DFT results

Bi2LiNaO4 (space group C2)
functional: r2SCAN meta-GGA
formation energy from the elements: -1.49 eV/atom

RuCoP (space group P4/nmm)
functional: r2SCAN+rVV10
formation energy from the elements: -0.47 eV/atom

cesium tin(IV) bromide (space group Fm-3m)
functional: DFT (PBE)
formation energy from the elements: -1.26 eV/atom

BaLiAs7 (space group Ama2)
functional: r2SCAN+rVV10
formation energy from the elements: -0.43 eV/atom

Y5Si3 (space group P63/mcm)
functional: r2SCAN meta-GGA
formation energy from the elements: -0.78 eV/atom

ZnO (space group F-43m)
functional: r2SCAN meta-GGA
formation energy from the elements: -1.63 eV/atom
lab value: ZnO (P63mc): formation enthalpy = -1.8161 eV/atom (single crystal, 298.15 K, calorimetry)

Ir2Co2Fe (space group P6_3/mmc)
functional: r2SCAN meta-GGA
formation energy from the elements: -0.01 eV/atom

MgBaSiS4 (space group I222)
functional: r2SCAN+rVV10
formation energy from the elements: -1.59 eV/atom

Zn2MgP2 (space group P-3m1)
functional: LAK
formation energy from the elements: -0.47 eV/atom

ZnCs3Cl5 (space group P222_1)
functional: r2SCAN+rVV10
formation energy from the elements: -2.04 eV/atom

Li5Ni2NbO8 (space group P2)
functional: r2SCAN meta-GGA
formation energy from the elements: -2.05 eV/atom

Hg2CuAsS4 (space group Cm)
functional: r2SCAN+rVV10
formation energy from the elements: -0.20 eV/atom

Pd3NaO6 (space group C2/m)
functional: r2SCAN meta-GGA
formation energy from the elements: -0.69 eV/atom

TiPoI8 (space group C2)
functional: r2SCAN+rVV10
formation energy from the elements: -0.53 eV/atom

HgKBr3 (space group P2_13)
functional: r2SCAN meta-GGA
formation energy from the elements: -1.07 eV/atom
lab value: HgKBr3 (phase not stated): formation enthalpy = -550.2 kJ/mol

Co2Fe10P5 (space group C2/m)
functional: r2SCAN meta-GGA
formation energy from the elements: -0.21 eV/atom

Zn2TeS (space group Pmc2_1)
functional: r2SCAN+rVV10
formation energy from the elements: -0.70 eV/atom

Sn5Ni2KAs3 (space group R3m)
functional: r2SCAN meta-GGA
formation energy from the elements: -0.16 eV/atom

YRbS2 (space group P4/nmm)
functional: r2SCAN+rVV10
formation energy from the elements: -1.91 eV/atom

Be2Gd2O5 (space group Cc)
functional: DFT (PBE)
formation energy from the elements: -3.06 eV/atom

Li5Fe3N4 (space group Cmmm)
functional: r2SCAN meta-GGA
formation energy from the elements: -0.38 eV/atom

InPt3Mg4Nd (space group Amm2)
functional: r2SCAN meta-GGA
formation energy from the elements: -0.79 eV/atom

In2ZrMg (space group P4/mmm)
functional: r2SCAN meta-GGA
formation energy from the elements: -0.24 eV/atom

Al2ZnCa2N4 (space group C2/c)
functional: r2SCAN meta-GGA
formation energy from the elements: -1.11 eV/atom